Simulation summary

crystal & space group & case & method & remark & minimum principal value of the onsite force-constant tensor Φii of the fluorine atom [eV/Å²] & on-site force constant of F along the intermediate principal axis [eV/Å²] & maximum principal value of the onsite force-constant tensor Φii of the fluorine atom [eV/Å²] \\
\hline
zinc blende GaP & - & F replacing P, uncharged defect, fluorine relaxed away from the ideal site, effectively an interstitial with an adjacent vacancy & HSE & - & 1.6 & 3.0 & 7.8 \\
C & Fd-3m & F on C's site, charge +1 & GGA-PBEsol & from a small supercell, whose images affect the defect strongly & 5.7 & 8.2 & 8.2 \\